DFT results

formula; space group; functional; V/N [Å³ per atom]
TlGd4Al3Ta2O16; P21/c; r²SCAN; 12.1
WMoS₄; Pmn2₁; r²SCAN; 19.1
CsPd₃PtTe₂; Amm2; r²SCAN; 25.3
Hf₉ZrInGa₃C₆Sb; P3m1; r²SCAN; 16.3
Ni₉Pt₂₈; R3̄; r²SCAN; 14.4
RaLa₂₄As₂₃; C2; r2SCAN+rVV10; 27.9
IrPtAlSi₃; R3m; r²SCAN; 15.7
Sc₆MoO₁₂; R3̄; HSE; 11.2